We ran r2SCAN on Ti$_{2}$RhTe$_{4}$ (C2/m) and found that its highest spin moment in any atom-centred sphere is 0.72 Bohr magnetons.